First-principles data

compound & symmetry & system & theory & remark & result \\
\hline
In4SSe5 & - & sheet & GGA-PBEsol & - & nearest-neighbor distance averaged over all atoms 2.676 Å; out-of-plane distance between the outermost atoms 6.329 Å; cell parameter a 3.906 Å; b-axis lattice constant 6.773 Å; average of the 6 shortest interatomic distances from the In site 2.758 Å \\
tetragonal Sr2InVO6 & P4/mmm, No. 123 & cell parameters taken from Ba2InVO6 & r²SCAN & - & nearest-neighbor distance averaged over all atoms 2.134 Å; average of the 12 shortest interatomic distances from the Sr site 2.896 Å \\
TaNbN2 & C2 & +1% biaxial strain in the (010) plane, other dimensions held & GGA-PBE & - & nearest-neighbor distance averaged over all atoms 2.100 Å; min. Ta–1NN distance 2.048 Å; largest Ta–ligand distance in the first coordination shell 2.191 Å \\
hexagonal TaPbSe2 & P-6m2, No. 187 & -3% strain along the [11-20] axis, no transverse cell relaxation & DFT-LDA & - & nearest-neighbor distance averaged over all atoms 2.655 Å; min. Ta–1NN distance 2.549 Å; largest Ta–ligand distance in the first coordination shell 2.566 Å \\
rhombohedral ordered Ga0.5Al0.5P & R3m, No. 160 & -4.5% biaxial strain parallel to (0001), zero out-of-plane strain & GGA-PBE & - & nearest-neighbor distance averaged over all atoms 2.260 Å; min. P–1NN distance 2.194 Å; largest P–ligand distance in the first coordination shell 2.326 Å \\
D022 NbAl3 & I4/mmm & +0.75% shear strain between [110] and [001] & GGA-PBEsol & - & nearest-neighbor distance averaged over all atoms 2.702 Å; min. Al–1NN distance 2.701 Å; largest Al–ligand distance in the first coordination shell 2.879 Å \\
Ag7Cu5Sn3Sb & Pmm2 & +2.25% shear strain between [001] and [010] & GGA-PBE & - & nearest-neighbor distance averaged over all atoms 2.808 Å; min. Ag–1NN distance 2.732 Å; largest Ag–ligand distance in the first coordination shell 3.457 Å \\
monoclinic Mn5O8 & C2/m, No. 12 & +2% biaxial strain parallel to (001), zero out-of-plane strain & GGA-PBEsol & doubtful: this method may have relaxed the cell to another structure than the given one & nearest-neighbor distance averaged over all atoms 1.897 Å; min. Mn–1NN distance 1.873 Å; largest Mn–ligand distance in the first coordination shell 2.127 Å \\
trigonal ordered In0.5Al0.5N & P3m1, No. 156 & +1.6% biaxial strain parallel to (0001), zero out-of-plane strain & GGA-PBEsol & - & nearest-neighbor distance averaged over all atoms 1.971 Å; min. In–1NN distance 2.113 Å; largest In–ligand distance in the first coordination shell 2.195 Å \\
TiPtPd2Si4 & Pm & -3% uniaxial strain along [010], other dimensions held & GGA-PBEsol & - & nearest-neighbor distance averaged over all atoms 2.444 Å; min. Si–1NN distance 2.410 Å; largest Si–ligand distance in the first coordination shell 2.663 Å \\
tungsten disulfide & - & 2D form & DFT-LDA & - & nearest-neighbor distance averaged over all atoms 2.386 Å; out-of-plane distance between the outermost atoms 3.121 Å; cell parameter a 3.125 Å; average of the 3 shortest interatomic distances from the S site 2.386 Å \\
hexagonal CaIn2P2 & P63/mmc, No. 194 & cell parameters taken from SrIn2P2 & GGA-PBEsol & - & nearest-neighbor distance averaged over all atoms 2.713 Å; average of the 6 shortest interatomic distances from the Ca site 2.986 Å \\
orthorhombic ordered Zr0.125Ti0.875Si & Pmmm, No. 47 & +2% strain along the [100] axis, no transverse cell relaxation & GGA-PBEsol & - & nearest-neighbor distance averaged over all atoms 2.615 Å; min. Si–1NN distance 2.580 Å; largest Si–ligand distance in the first coordination shell 2.879 Å \\
tetragonal BaCdSb2 & I4/mmm, No. 139 & cell parameters taken from BaMnSb2 & GGA-PBE & - & nearest-neighbor distance averaged over all atoms 3.130 Å; average of the 4 shortest interatomic distances from the Cd site 2.931 Å \\
ZrTaSe4 & - & 2D form, under an in-plane biaxial strain of +0.8% & GGA-PBE & - & nearest-neighbor distance averaged over all atoms 2.637 Å; out-of-plane distance between the outermost atoms 3.259 Å; min. Ta–1NN distance 2.620 Å; largest Ta–ligand distance in the first coordination shell 2.633 Å \\
Ti2CS2 & I4/mmm & +1% biaxial strain in the (001) plane, other dimensions held & PBE+D3(BJ) & - & nearest-neighbor distance averaged over all atoms 2.244 Å; min. C–1NN distance 2.044 Å; largest C–ligand distance in the first coordination shell 2.044 Å \\
monoclinic Pt3Al4 & C2/m, No. 12 & cell parameters taken from Ni3Al4 & GGA-PBEsol & - & nearest-neighbor distance averaged over all atoms 2.406 Å; average first-shell bond length around the Pt site 2.596 Å \\
orthorhombic ordered Sn0.5Ge0.5S & Pmn21, No. 31 & +3% [001]/[010] shear strain & rev-vdW-DF2 & - & nearest-neighbor distance averaged over all atoms 2.555 Å; min. Sn–1NN distance 2.656 Å; largest Sn–ligand distance in the first coordination shell 2.669 Å \\
SnBi2Te4 & - & 2D form & GGA-PBEsol & - & nearest-neighbor distance averaged over all atoms 3.073 Å; out-of-plane distance between the outermost atoms 11.16 Å; cell parameter a 4.362 Å; average of the 6 shortest interatomic distances from the Sn site 3.120 Å \\
rhombohedral La2Au4AgPb & R-3m, No. 166 & -3% biaxial strain parallel to (10-10), zero out-of-plane strain & GGA-PBE & - & nearest-neighbor distance averaged over all atoms 2.993 Å; min. Ag–1NN distance 2.929 Å; largest Ag–ligand distance in the first coordination shell 3.173 Å \\
NaYF4 & R-3m & +1.5% uniaxial strain along [0001], other dimensions held & GGA-PBE & - & nearest-neighbor distance averaged over all atoms 2.277 Å; min. Y–1NN distance 2.158 Å; largest Y–ligand distance in the first coordination shell 2.334 Å \\
orthorhombic BaPbTi2O6 & Amm2, No. 38 & +1.5% biaxial strain parallel to (001), zero out-of-plane strain & GGA-PBEsol & - & nearest-neighbor distance averaged over all atoms 2.030 Å; min. Ti–1NN distance 1.851 Å; largest Ti–ligand distance in the first coordination shell 2.196 Å \\
orthorhombic RbCaBr2I & Pmma, No. 51 & cell parameters taken from CsCaBr2I & GGA-PBE & - & nearest-neighbor distance averaged over all atoms 3.094 Å; average of the 11 shortest interatomic distances from the Rb site 4.138 Å \\
monoclinic Ga6N5P & Cm, No. 8 & +4.5% strain along the [010] axis, no transverse cell relaxation & GGA-PBEsol & - & nearest-neighbor distance averaged over all atoms 1.996 Å; min. P–1NN distance 2.243 Å; largest P–ligand distance in the first coordination shell 2.289 Å \\